Calculated properties

C1b MnNiSb, (001) plane strained biaxially by +2.25% / DFT-PBEsol / magnetic moment 1.33 μB/atom [expt.: unstrained MnNiSb (half-Heusler, F-43m): saturation moment per atom = 1.3 μB (approximate value)]
CrNb3Zr2N6 (P3m1), FM ordering / WC / magnetic moment 0.16 μB/atom
CoPb2TeO6 (R-3) / DFT-HSE06 / magnetic moment 0.30 μB/atom
AlPtFe (P63/mmc) / DFT-HSE06 / magnetic moment 1.08 μB/atom
TlMoCl6 (Fm-3m) / r2SCAN-L / magnetic moment 0.12 μB/atom
NiMnGe (P63/mmc) / DFT-r2SCAN / magnetic moment 1.29 μB/atom
V2Hf3O10 (R-3m) / DFT-PBEsol / magnetic moment 0.13 μB/atom
MnTiSb2 (P-3m1) / DFT-HSE06 / magnetic moment 1.20 μB/atom
Pd3CoY2 (R-3m) / DFT-HSE06 / magnetic moment 0.23 μB/atom
AgErTe2 (P-421m), at 4 GPa / PBEsol+U / magnetic moment 0.75 μB/atom
ordered MnAl0.5Ga0.5 (P4/mmm) / DFT (LDA) / magnetic moment 1.09 μB/atom
BiMnRbCl6 (P312), in the CsMnBiCl6 lattice / DFT-HSE06 / magnetic moment 0.56 μB/atom
NaCl-type neptunium monosulfide / DFT-r2SCAN / magnetic moment 2.04 μB/atom
Ga3Co4Fe (Pmmm) / DFT-PBEsol / magnetic moment 0.64 μB/atom
V2Se3 (P-31c), on the lattice of Cr2Se3 / DFT-PBEsol / magnetic moment 0.66 μB/atom
Ni4ZrSb (F-43m), (001) plane strained biaxially by +1.2% / DFT-HSE06 / magnetic moment 0.20 μB/atom
BiRuBa2O6 (Fm-3m) / DFT-HSE06 (remark: not the ground state) / magnetic moment 0.30 μB/atom
Y2CoNi4Si3 (P-4m2), at 2 GPa / TASK / magnetic moment 0.26 μB/atom
Tl2PdIr2FeTi2 (P-4m2), in the Ti2FeIr2PdAl2 lattice / WC / magnetic moment 0.08 μB/atom
Au2Ti (I4/mmm) / TM / magnetic moment 0.14 μB/atom
Pt12Ni2Ru (I4/m) / BEEF-vdW / magnetic moment 0.24 μB/atom
cesium manganese bromide (Pm-3m), in the CsMnCl3 lattice / PBEsol+U / magnetic moment 0.00 μB/atom
A-type cerium(III) oxide, (11-20) plane strained biaxially by -4.5% / MS-PBEl / magnetic moment 0.40 μB/atom
MnAg2GeS4 (I-4), magnetic ordering: UUD / DFT-r2SCAN / magnetic moment 0.21 μB/atom